Computed values

isolated slab with 6 metal-atom layers built from bulk ferroelectric Pca21 HfO2 in the (111) orientation, polarized along c, with OH⁻ and H⁺ bound to the positive and negative surfaces respectively, each at a coverage of 1 per 45 Å² by PBEsol on r2SCAN+rVV10 geometries (remark: not checked against measurements; sensitive to the arrangement of H) → vacuum level difference between the polar faces (positive minus negative) 0.52 eV